Simulation summary

RuCoNiAl3 [P4mm] (+2% biaxial strain in the (001) plane) was studied in GGA-PBEsol, where its volume equals 12.4 Å³ per atom.
Within r²SCAN, hafnium zirconate (HfZrO₄) [P4̄m2] is found to have a volume of 11.1 Å³ per atom.